MACE-MPA-0 (machine-learned potential) gives SnSb2S2Te2 in I-4m2 an E_f of -0.1 eV atom⁻¹. DFT (LDA) gives TaTe2 in P63/mmc (remark: doubtful: it includes the strain energy of another functional's geometry) an E_f of -0.3 eV atom⁻¹. PET-OMat-S (machine-learned potential) predicts that In2CuCl3 in P-3m1 (remark: doubtful: it relaxed to a cell whose proportions differ from the given one's by over 8%) has an E_f of -0.7 eV atom⁻¹. AM05 gives ordered Sn0.5Si0.5O2 in F-43m an E_f of -1.7 eV atom⁻¹. DFT (LDA) predicts that NiPdIn2 in C2/m (remark: doubtful: it includes the strain energy of another functional's geometry) has an E_f of -0.4 eV atom⁻¹. PBE+D3(BJ) gives BiSbTe3 in Cm an E_f of -0.2 eV atom⁻¹. DFT (LDA) gives ScGe2SbTe5 in P3m1 an E_f of -0.4 eV atom⁻¹. DFT-r2SCAN predicts that GaAlO3 in R3m has an E_f of -2.1 eV atom⁻¹.